First-principles data

β-ZrF4(100) with one added ZrF4 unit, reaction Zr* + N2H4(g) → Zr(N2H4)* at the added Zr atom (originally bonded to 6 F), 1.54 nm² cell / rev-vdW-DF2//r²SCAN+rVV10 (remark: not checked against measurements) / energy change on ligand uptake: -2.01 eV